With r²SCAN, we obtain for Ge1 Pd5 Sc1 (space group No. 123) a lightness (L*) of 82, a CIELAB a* (+ red, − green) of -3, a CIELAB b* of 1 and a chroma C* of 3. With r²SCAN, we obtain for Ta5Zn (space group Cmmm) a lightness (L*) of 81, a CIELAB a* (+ red, − green) of 0.00, a CIELAB b* of 6 and a chroma C* of 6. With r²SCAN, we obtain for NbCoRuIn (space group F-43m) a lightness (L*) of 79, a CIELAB a* (+ red, − green) of -2, a CIELAB b* of -4 and a chroma C* of 4. Calculations on La8 P3 S4 Se1 (space group No. 166) with r2SCAN+rVV10 yield a lightness (L*) of 45, a CIELAB a* (+ red, − green) of -10, a CIELAB b* of -19 and a chroma C* of 22.